In experiments on YbB6 (Pm-3m), the density is 5.56 g/cm³ (cubic, CsCl type). Within DFT-PBE, ytterbium hexaboride (YbB$_{6}$) (Pm$\bar{3}$m) is found to have a mass per unit volume of 5.64 g/cm3, an energy relative to competing phases of -52 meV/atom, a cohesive energy per atom of 6.01 eV/atom and an electronic density of states at the Fermi level N(E$_{F}$) of 0.26 per eV per atom.